Sr-Ca compound Sr₃Ca₅ (Cmmm), Hf dopant on a Ca site (Hf_Ca) (site 2 of 3), substitution level 1/20 / HSE / density of states N(E) averaged over approximately EF ± 0.4 eV: 1.000 states/eV per atom
PdCd3 (P63/mmc) / r²SCAN / density of states N(E) averaged over approximately EF ± 0.4 eV: 0.356 states/eV per atom
AuAgCuIn3 (C2/m), neutral Cu vacancy, 36-atom cell / r²SCAN / density of states N(E) averaged over approximately EF ± 0.4 eV: 0.331 states/eV per atom
Sc-Rh-Ga compound Sc₂RhGa₈ (Cmmm), Ta dopant on a Sc site (Ta_Sc), substitution level 1/6 / r²SCAN+SOC / density of states N(E) averaged over approximately EF ± 0.4 eV: 0.310 states/eV per atom
Ta-Nb-Zn compound TaNbZn₆ (Pmm2) / rMS-RPBEl / density of states N(E) averaged over approximately EF ± 0.4 eV: 0.532 states/eV per atom
zirconium cobalt silicide ZrCo₆Si₆ (P6/mmm) / DFT-LDA (remark: doubtful: the average over energy may be far from the value at the Fermi level itself, and can even change the other way) / density of states N(E) averaged over approximately EF ± 0.4 eV: 0.645 states/eV per atom
gold gallium antimonide Au₈Ga₂Sb (P1̄), neutral Ga on the Au site (Ga_Au) (11-fold site), cell size N_atoms = 33 / r²SCAN / density of states N(E) averaged over approximately EF ± 0.4 eV: 0.302 states/eV per atom
magnesium vanadium fluoride MgVF₆ (R3̄), Cl dopant on a F site (Cl_F), substitution level 1/24 / GGA-PBEsol (remark: doubtful: the cells may differ in a second way, such as a distortion that only some of them made, so their differences needn't come from the stated change) / density of states N(E) averaged over approximately EF ± 0.4 eV: 0.494 states/eV per atom
La3Ga4Cl (I4/mcm), In substituting for Ga, 1 in 16 / r²SCAN / density of states N(E) averaged over approximately EF ± 0.4 eV: 0.351 states/eV per atom
Ti₂Mn₂VNiAl₂ (P4̄m2) / GGA-PBEsol (remark: doubtful) / density of states N(E) averaged over approximately EF ± 0.4 eV: 0.974 states/eV per atom / largest single-site spin moment (m_max): 2.052 μB
rhodium nickel germanide RhNiGe (F4̄3m) / optB86b-vdW / density of states N(E) averaged over approximately EF ± 0.4 eV: 0.491 states/eV per atom
CaCo₂SiP (I4mm), neutral Co on the Si site (Co_Si), cell size N_atoms = 25 / SCAN / density of states N(E) averaged over approximately EF ± 0.4 eV: 0.564 states/eV per atom
Sc₂NO (R3̄m), neutral interstitial B atom (Bᵢ), cell size N_atoms = 28 / AM05 / density of states N(E) averaged over approximately EF ± 0.4 eV: 0.213 states/eV per atom
D019 Fe3Ge (P63/mmc), Ni substituting for Fe, 1 in 18 / AM05 / density of states N(E) averaged over approximately EF ± 0.4 eV: 0.894 states/eV per atom / degree of spin polarisation around EF: -29.82 % / M_tot per cell: 35.37 μB / largest single-site spin moment (m_max): 2.117 μB
SrTcO3 (Imma), neutral O vacancy (4-fold site), 30-atom cell / HSE / density of states N(E) averaged over approximately EF ± 0.4 eV: 0.383 states/eV per atom
calcium platinum germanide Ca₂PtGe₂ (C2/m), neutral missing Pt atom (v_Pt), cell size N_atoms = 30 / r²SCAN+SOC / density of states N(E) averaged over approximately EF ± 0.4 eV: 0.398 states/eV per atom
Hf-Cu-Ga compound Hf₄CuGa (P4/mcc), neutral missing Hf atom (v_Hf), cell size N_atoms = 24 / GGA-PBEsol / density of states N(E) averaged over approximately EF ± 0.4 eV: 1.017 states/eV per atom
HgGeTe (P3m1), neutral missing Hg atom (v_Hg), cell size N_atoms = 27 / r²SCAN-L / density of states N(E) averaged over approximately EF ± 0.4 eV: 0.110 states/eV per atom
uranium palladium antimonide UPdSb₂ (P4/nmm) / N12 / density of states N(E) averaged over approximately EF ± 0.4 eV: 1.678 states/eV per atom / largest single-site spin moment (m_max): 2.069 μB
Mg-In-Ga compound Mg₆InGa₅ (C2/m) / optB86b-vdW / density of states N(E) averaged over approximately EF ± 0.4 eV: 0.355 states/eV per atom
WC-type VC / GGA-PBEsol / density of states N(E) averaged over approximately EF ± 0.4 eV: 0.777 states/eV per atom / degree of spin polarisation around EF: -3.11 % / largest single-site spin moment (m_max): 0.485 μB
Mn₄AuSiC₂ (P6̄m2), neutral Si on the Mn site (Si_Mn) (site 1 of 2), cell size N_atoms = 32 / GGA-PBEsol / density of states N(E) averaged over approximately EF ± 0.4 eV: 0.677 states/eV per atom / degree of spin polarisation around EF: -16.46 % / M_tot per cell: 25.49 μB / largest single-site spin moment (m_max): 2.135 μB
Sr-Zn-Al compound Sr₆Zn₅Al (P2/m), Ga dopant on an Al site (Ga_Al), substitution level 1/4 / GGA-PBEsol / density of states N(E) averaged over approximately EF ± 0.4 eV: 0.673 states/eV per atom
VPt₃SSe₇ (Pm) / DFT-LDA / density of states N(E) averaged over approximately EF ± 0.4 eV: 0.367 states/eV per atom / degree of spin polarisation around EF: 46.12 % / largest single-site spin moment (m_max): 1.569 μB
delta-AuSn, Ir dopant on a Sn site (Ir_Sn), substitution level 1/16 / r²SCAN+rVV10 / density of states N(E) averaged over approximately EF ± 0.4 eV: 0.381 states/eV per atom
Sr-Sn compound SrSn₄ (C2/c) / HISS / density of states N(E) averaged over approximately EF ± 0.4 eV: 0.395 states/eV per atom
Ti₆V₂CN₃ (Cm) / HISS / density of states N(E) averaged over approximately EF ± 0.4 eV: 0.401 states/eV per atom
4H hexagonal perovskite BaCrO₃ / HSE (remark: not the ground state) / density of states N(E) averaged over approximately EF ± 0.4 eV: 0.032 states/eV per atom / degree of spin polarisation around EF: 99.78 % / largest single-site spin moment (m_max): 1.814 μB
Ti₂CSb (R3̄m), neutral interstitial O atom (Oᵢ), cell size N_atoms = 28 / r²SCAN / density of states N(E) averaged over approximately EF ± 0.4 eV: 0.667 states/eV per atom
La-Ru-Au compound La₅Ru₂Au (Fmmm), Ni dopant on a Ru site (Ni_Ru), substitution level 1/8 / DFT-LDA / density of states N(E) averaged over approximately EF ± 0.4 eV: 0.998 states/eV per atom
Sc-Cu-Zn compound Sc₆Cu₅Zn (Cmmm), W dopant on a Sc site (W_Sc) (next to 7 Cu, 6 Sc and 1 Zn), substitution level 1/18 / HISS / density of states N(E) averaged over approximately EF ± 0.4 eV: 0.510 states/eV per atom
La-Pd-Al compound LaPdAl₁₁ (P1̄), neutral missing Al atom (v_Al) (next to 9 Al, 2 La and 1 Pd), cell size N_atoms = 26 / GGA-PBEsol / density of states N(E) averaged over approximately EF ± 0.4 eV: 0.441 states/eV per atom